Calculated properties

compound & space group & functional & result \\
\hline
tetragonal YGeS & P4/nmm & r²SCAN & g(E$_{F}$) 0.30 per eV per atom \\
MgAg3Au2 & Cmmm & r²SCAN & interband imaginary permittivity ε″ at 3 eV 3.0; interband imaginary permittivity ε″ at 5 eV 4.1 \\
orthorhombic Sc$_{4}$YS$_{6}$ & Cmcm & r²SCAN & E$_{form}$ -2.22 eV atom⁻¹ \\
monoclinic RuAsTe & P2$_{1}$/c & r2SCAN shifted to the HSE06 gap & long-wavelength refractive index 4.31; clamped-ion dielectric permittivity ε(∞) 18.6; real refractive index (589 nm) 5.09; long-wavelength birefringence 0.166; Δn(589 nm) 0.585; E$_{onset}$ (direct absorption, α = 1/μm) 1.38 eV \\
orthorhombic Rh$_{2}$PdHgO$_{6}$ & Cmmm & r²SCAN & mean atoms-in-molecules (AIM) basin volume for Hg 16.9 Å3; mean atoms-in-molecules (AIM) basin volume for Pd 15.3 Å3; mean atoms-in-molecules (AIM) basin volume for Rh 10.9 Å3; mean atoms-in-molecules (AIM) basin volume for O 10.2 Å3 \\
monoclinic C$_{16}$H$_{12}$FeN$_{6}$S$_{4}$ & P2$_{1}$/c & r2SCAN+rVV10 & magnetisation μ$_{0M}$ 0.099 T; spin polarization ratio at the Fermi level -80 % \\
monoclinic IrBa$_{6}$O$_{2}$ & C2/m & r2SCAN+rVV10 & elastic constant C$_{44}$ 7.3 GPa; elastic constant C$_{55}$ 9.9 GPa; elastic constant C$_{66}$ 3.3 GPa; elastic constant C$_{15}$ 3.9 GPa; elastic constant C$_{25}$ 2.0 GPa; elastic constant C$_{35}$ 11.7 GPa \\
rhombohedral NiCuF$_{6}$ & R$\bar{3}$ & r2SCAN+U & mean atoms-in-molecules (AIM) basin volume for Cu 6.9 Å3; mean atoms-in-molecules (AIM) basin volume for Ni 7.0 Å3; mean atoms-in-molecules (AIM) basin volume for F 12.7 Å3 \\
tetragonal GaIr$_{2}$BaP & I4mm & r²SCAN & volume 20.7 Å³/atom \\
orthorhombic TiLi$_{3}$F$_{8}$ & Cmcm & r²SCAN & mean atoms-in-molecules (AIM) basin volume for Li 3.1 Å3; mean atoms-in-molecules (AIM) basin volume for Ti 6.4 Å3; mean atoms-in-molecules (AIM) basin volume for F 14.8 Å3 \\
monoclinic TlK$_{2}$RbCl$_{4}$ & P2/m & r2SCAN+rVV10 shifted to the HSE06 gap & long-wavelength refractive index 1.68; clamped-ion dielectric permittivity ε(∞) 2.83; real refractive index (589 nm) 1.71; long-wavelength birefringence 0.007; Δn(589 nm) 0.008; V$_{d}$ 31 \\
AgIn2Ga2 & Ibam & r²SCAN & g(E$_{F}$) 0.34 per eV per atom \\
K2Pt(OH)6 & P-3 & r2SCAN+rVV10 shifted to the HSE06 gap & refractive index at 589 nm (E ⊥ c) 1.75; n$_{c}$(589 nm) 1.80 \\
Pb2NbO2(SeO3)2Br & P21 & r²SCAN & hull distance 0.0 meV per atom; cohesive energy 4.48 eV atom⁻¹; crystal density 6.08 g/cm3; formation energy with SOC -1.488 eV atom⁻¹ \\
trigonal InZn$_{6}$Ca$_{2}$ & P$\bar{3}$m1 & r²SCAN & Fermi-level DOS projected onto Ca 3d orbitals (per eV per Ca atom) 0.42; Fermi-level DOS projected onto Zn 3d orbitals (per eV per Zn atom) 0.006; Fermi-level DOS projected onto In 5s orbitals (per eV per In atom) 0.037; Fermi-level DOS projected onto In 5p orbitals (per eV per In atom) 0.43 \\
rhombohedral Pt$_{8}$LaCa$_{3}$ & R3m & r²SCAN & interband imaginary permittivity ε″ at 0.5 eV 38; interband imaginary permittivity ε″ at 0.75 eV 35; interband imaginary permittivity ε″ at 1 eV 31; interband imaginary permittivity ε″ at 1.25 eV 27; interband imaginary permittivity ε″ at 1.5 eV 31; interband imaginary permittivity ε″ at 2 eV 20 \\
monoclinic Ag$_{2}$Ba$_{5}$N$_{2}$ & C2/m & r2SCAN+rVV10 & bare plasma frequency ω$_{pl}$ 1.57 eV; root-mean-square Fermi velocity 3.80 ×10⁵ m/s; resistivity–mean free path product (ρλ) 79.8 ×10⁻¹⁶ Ω m²; smallest principal plasma frequency 1.38 eV; largest intraband plasma frequency 1.83 eV; ρ$_{0λ}$ along the best axis 62.9 ×10⁻¹⁶ Ω m² \\
monoclinic Nb$_{2}$PdO$_{6}$ & C2/c & r²SCAN & electron effective mass at 18° from the normal to the bc plane 0.69 m_e; electron mass 18° off the c-axis 1.4 m_e; conduction-band effective mass along b 7.2 m_e \\
tetragonal Ga$_{7}$Sr$_{2}$Si & P$\bar{4}$m2 & r²SCAN & bulk resistivity times mean free path along the axis where the product is largest 99.4 ×10⁻¹⁶ Ω m² \\
monoclinic MoCsHP$_{2}$O$_{9}$ & P2$_{1}$/c & r²SCAN & principal EFG component V$_{zz}$ at the Cs site 4.61 ×10²¹ V/m²; EFG asymmetry (Cs) 0.75; Cs quadrupolar coupling magnitude 0.382 MHz; highest pure quadrupole resonance frequency of cesium 0.077 MHz; principal EFG component V$_{zz}$ at the Mo site -8.29 ×10²¹ V/m²; EFG asymmetry (Mo) 0.93 \\
orthorhombic FeRbO$_{2}$ & - & r2SCAN+U & ⟨q$_{Bader}$⟩(Rb) 0.85 e; ⟨q$_{Bader}$⟩(Fe) 1.77 e; ⟨q$_{Bader}$⟩(O) -1.31 e \\
orthorhombic W$_{3}$NbNa$_{2}$K$_{2}$O$_{12}$ & Pmm2 & r2SCAN+U & ⟨q$_{Bader}$⟩(K) 0.84 e; ⟨q$_{Bader}$⟩(Na) 0.91 e; ⟨q$_{Bader}$⟩(Nb) 2.82 e; ⟨q$_{Bader}$⟩(W) 2.90 e; ⟨q$_{Bader}$⟩(O) -1.25 e \\
rhombohedral Sn$_{2}$BaP$_{2}$ & R$\bar{3}$m & r2SCAN+rVV10 & E$_{form}$ -0.61 eV atom⁻¹ \\
AgAu4Al & Cmmm & r²SCAN & Fermi-level DOS including spin-orbit effects 0.30 per eV per atom \\